| crystal | space group | system | functional | E_surf [J/m^2] |
|---|---|---|---|---|
| hafnium zirconium nitride HfZrN | P3m1 | (10-12) surface plane | r²SCAN | 1.99 |